First-principles data

Formula  Symmetry  Case  Method  Remark  Result  experiment
Li4CuCl5  P2/m  -  DFT-HSE06  -  computed minimum direct band gap 4.43 eV  -
CsRb2Ag3P2  R-3m, no. 166  -  HSEsol  -  computed minimum direct band gap 1.94 eV; density 5.00 g/cc; signed distance to the hull of all other phases (positive above) -13 meV/atom  -
FeF4  R-3, no. 148  -  r2SCAN+U  -  volume per atom 15.0 Å^3/atom  -
Cs2RbScAs2O6  P-3m1  -  DFT-HSE06  -  computed band gap 4.28 eV  -
NiGe2  Cmce, no. 64  -  DFT-r2SCAN  -  volume per atom 14.8 Å^3/atom  -
La5Lu3Hf8O28  R32, no. 155  -  r2SCANh  -  computed band gap 5.32 eV  -
RuSe2  Pnnm  -  DFT-HSE06  -  computed minimum direct band gap 1.98 eV  -
BaMnP  P4/nmm, no. 129  -  DFT-r2SCAN  -  volume per atom 28.0 Å^3/atom  -
KMn4AsSe3  Pm, no. 6  -  DFT-r2SCAN  -  highest magnetic moment on any atom 4.18 μ_B; saturation magnetization 0.00 T; ferromagnetic stabilization energy relative to the lowest competing magnetic order -262 meV per magnetic atom  -
Ba2HfMoO6  P4/mmm  -  r2SCAN+U  -  elastic shear modulus 102 GPa; E-modulus 256 GPa  -
LaRh2P2  I4/mmm, no. 139  -  DFT-PBE  -  computed band gap 0.00 eV  -
ZrNBr  R-3m, no. 166  -  r2SCAN+D3  -  ΔEf -1.93 eV atom⁻¹  -
perovskite NdNiO3  Pnma, no. 62  -  r2SCAN+U  4f moments left out  highest magnetic moment on any atom 1.42 μ_B; saturation magnetization 0.21 T; absolute DOS spin polarization at EF 100 %; ferromagnetic stabilization energy relative to the lowest competing magnetic order 37 meV per magnetic atom  ordered moment = 0.8 μB (perovskite, for Nd, 0.2 K, small-moment Nd site)
TlThF5  C2/m, no. 12  -  DFT-r2SCAN  -  ΔEf -3.73 eV atom⁻¹  -
MgWRh6  Fm-3m, no. 225  -  DFT-r2SCAN  -  volume per atom 14.1 Å^3/atom  -
NiMnS2  R-3m, no. 166  -  DFT-HSE06  -  computed minimum direct band gap 2.30 eV  -
Mg3MnS4  Cmmm, no. 65  -  DFT-r2SCAN  -  highest magnetic moment on any atom 4.38 μ_B; saturation magnetization 0.00 T; ferromagnetic stabilization energy relative to the lowest competing magnetic order -17 meV per magnetic atom  -
KB5O6(OH)4  Aea2, no. 41  -  r2SCAN+rVV10  -  ΔEf -2.11 eV atom⁻¹  -
Co2IO6  P312, no. 149  compare: mixture  PBE against the same mixture  -  energy above the competing phase assemblage with the Perdew-Burke-Ernzerhof functional 119 meV/atom  -
CsV2F6  Imma, no. 74  -  r2SCAN+U  -  highest magnetic moment on any atom 2.02 μ_B; saturation magnetization 0.40 T; absolute DOS spin polarization at EF 100 %; ferromagnetic stabilization energy relative to the lowest competing magnetic order 12 meV per magnetic atom  -
K2C3O4F6  Pnnm, no. 58  -  PBE0  -  net magnetization 0.00 μ_B/atom  -
Ra2FeO3I  P4/nmm, no. 129  -  r2SCAN+U  -  ΔEf -2.25 eV atom⁻¹  -
Li2AgAs  F-43m  -  DFT-PBE  -  net magnetization 0.00 μ_B/atom  -
BiSb2Br2  C2/m  -  r2SCAN+rVV10  -  ΔEf -0.40 eV atom⁻¹  -
hexagonal epsilon-NbN  -  -  DFT-r2SCAN  -  ΔEf -1.33 eV atom⁻¹  NbN (phase not stated): formation enthalpy = -236.4 kJ/mol (298.15 K)
Cr2Si4O11  P1  -  r2SCAN+U  -  volume per atom 12.7 Å^3/atom  -
FeVSiO5  C2/c, no. 15  -  r2SCAN+U  -  current spin polarization along the optimal direction 0.0 %; max. AM spin splitting 0.00 eV; average altermagnetic spin splitting 0.000 eV; energy by which the lowest altermagnetic ordering is favored over its best non-AM competitor -0.1 meV per magnetic atom  -
AlP3O9  P-6c2, no. 188  -  DFT-r2SCAN  -  density 2.59 g/cc; signed distance to the hull of all other phases (positive above) 22 meV/atom; cohesive energy of the solid 5.56 eV atom⁻¹  AlP3O9 (phase not stated): density = 2.78 g/cm³ (298 K)
RbBF4  P4/n, no. 85  -  an optimally tuned hybrid (PBE-based, with a spin-orbit correction)  -  computed direct–fundamental bandgap difference (optimally tuned hybrid functional) 0.15 eV  -
CaNi3B2  P6422, no. 181  -  DFT-r2SCAN  -  volume per atom 10.7 Å^3/atom  -
NaLu2HF6  P3, no. 143  -  DFT-HSE06  -  computed band gap 5.93 eV  -
Co3O2(BO3) ludwigite  -  -  a test of r2SCAN+U's magnetic order (no splitting calculated)  -  HSE06-calculated average altermagnetic (AM) splitting of opposite-spin bands 0.000 eV  -